Calculated properties

When TaS2 [Fmm2] is calculated with HSE12, the density of states within about 0.2 eV of the Fermi level is 0.568 states/eV per atom and the mean Fermi velocity is 3.615 10⁵ m/s.

When RhPt₅Ni₄ [P4/mmm] is calculated with hybrid DFT (HSE06) (remark: doubtful), the density of states within about 0.2 eV of the Fermi level is 0.339 states/eV per atom.

We ran DFT (LDA) on MnCo₅Ga₂ [I4/mmm] and found that its density of states within about 0.2 eV of the Fermi level is 0.952 states/eV per atom, its spin polarisation near the Fermi level is -42.41 % and its largest spin moment on one atom is 2.603 μB.

We ran vdW-DF-cx on Ti₂Cu₃ [I4/mmm] (remark: doubtful: the smearing may have much effect on the result) and found that its density of states within about 0.2 eV of the Fermi level is 1.059 states/eV per atom and its largest spin moment on one atom is 0.000 μB.

When Ti₂CoSb [P2₁/m] is calculated with DFT (LDA), the density of states within about 0.2 eV of the Fermi level is 0.851 states/eV per atom.

We ran DFT (PBEsol) on RbLaAs [Imm2] (at the lattice parameters of KLaAs) and found that its density of states within about 0.2 eV of the Fermi level is 0.671 states/eV per atom.

When FePt₆Hg [P4/mmm] is calculated with vdW-DF-C09, the density of states within about 0.2 eV of the Fermi level is 0.821 states/eV per atom, the spin polarisation near the Fermi level is -4.15 % and the largest spin moment on one atom is 3.155 μB.

When Sc₄AsS₄ [I4/m] is calculated with WC, the density of states within about 0.2 eV of the Fermi level is 0.291 states/eV per atom.